DFT results

- Mo3S4Se2 (Cm), +1.5% biaxial strain in the (001) plane: rev-vdW-DF2 (remark: doubtful) electron band mass 0.68 m_0
- Ta$_{3}$W$_{3}$Ti$_{2}$ (Immm, orthorhombic), at 4 GPa: DFT (PBEsol) average volume per atom 16 Å3/atom
- L12 AgCu$_{3}$ (Pm$\bar{3}$m, cubic): RPA@r²SCAN formation energy per atom 0.1 eV/atom
- MoIrAu (P2$_{1}$/m, monoclinic), on the lattice of MoIrNi: MACE-MPA-0 (machine-learned potential) Voigt–Reuss–Hill shear modulus 183.3 GPa, aggregate Young's modulus Y (VRH) 494.7 GPa, isotropic Poisson ratio (VRH) 0.349, longitudinal sound velocity v$_{l}$ (polycrystalline) 6.337 km/s, polycrystalline shear wave velocity 3.052 km/s, elastic-constant Debye temperature T$_{D}$ 427.5 K